With r2SCAN, we obtain for an O atom (bonded to 1 In and 3 Zn; 3.28 Å from the defect) at an O vacancy holding two H (charge +2; as one H on metal and a hydroxyl; the missing O was bonded to 2 In and 1 Ga; nearest metals Ga at 1.8 Å, In at 2.4 Å, Zn at 2.9 Å, In at 3.0 Å and In at 3.7 Å) in amorphous InGaZnO4 (cooled at 270 K/ps) (remark: such values missed their lab check; a learned potential made the glass) a C_Q(¹⁷O) of -2.99 MHz and an EFG tensor asymmetry of 0.33.